DFT results

KInSbH (R3m) | PBEsol | average volume per atom: 28 Å3/atom
Ni3HfGe2 (No. 194) | PBEsol | average volume per atom: 13 Å3/atom
OsCs2O4 (No. 121) | r2SCAN | average volume per atom: 29 Å3/atom
ordered Pb2CdSe2.5Te0.5 (No. 164) | PBEsol | average volume per atom: 27 Å3/atom
Mn2TiCrZr2 (No. 63) | PET-OMat-S (machine-learned potential) | average volume per atom: 16 Å3/atom
ordered Mg0.25Zn0.5Hg0.25S0.25Te0.75 (No. 6) | HSE06 | average volume per atom: 29 Å3/atom
AlCsH2 (No. 63) | PBEsol | average volume per atom: 23 Å3/atom
Al8PtNi3Ru4 (No. 139) | SevenNet-l3i5 (machine-learned potential) | average volume per atom: 13 Å3/atom
CuAg9 (No. 10) | EAM (force field) | average volume per atom: 17 Å3/atom
ordered Mg0.75Cd0.25TaCu4 (No. 215) | PBEsol | average volume per atom: 13 Å3/atom
SnPd5 (No. 12) | PET-MAD-S 1.6 (machine-learned potential) | average volume per atom: 16 Å3/atom
In4Hf3 (No. 127) | PET-MAD-S 1.6 (machine-learned potential) | average volume per atom: 23 Å3/atom